PtAu2In4Al2 (P-3m1) / DFT (r2SCAN) / ΔE_f: -0.46 eV/atom
lanthanum platinum silicide La2PtSi2 (Cmcm, #63) / DFT (r2SCAN) / ΔE_f: -1.03 eV/atom
zinc telluride (ZnTe) (Pm-3n, #223) / r2SCAN+rVV10 / ΔE_f: -0.34 eV/atom [measured: ZnTe (zincblende (B3), F-43m): formation enthalpy -120 kJ/mol (298 K)]
LaPBr (C2/m) / r2SCAN+rVV10 / ΔE_f: -1.74 eV/atom
K2CdGeO4 (I-4, #82) / DFT (r2SCAN) / ΔE_f: -1.76 eV/atom
antimony(III) oxide fluoride (SbOF) (Pmn21, #31) / DFT (PBE) / ΔE_f: -1.71 eV/atom
niobium vanadium oxide NbV3O8 (Immm, #71) / r2SCAN+U / ΔE_f: -2.63 eV/atom
bismuth chromium telluride BiCr2Te4 (P2/m, #10) / DFT (r2SCAN) / ΔE_f: -0.31 eV/atom